Computed values

ScHf2VC4 (scandium hafnium vanadium carbide) in No. 10, -1.5% biaxial strain in the (010) plane by PBEsol+DMFT -> largest screened d-shell local moment in the paramagnetic phase 0.063 Bohr magnetons, largest instantaneous d-shell moment m_inst 1.696 Bohr magnetons, quasiparticle mass enhancement factor m*/mb 1.047
C4H5N3O2 in No. 1, -2% uniaxial strain along [010] by rVV10 -> orientationally averaged effective hole mass (harmonic average) 1.562 m_0, energy relative to the unstrained structure 0.536 meV atom⁻¹, tension-positive uniaxial stress -0.940 GPa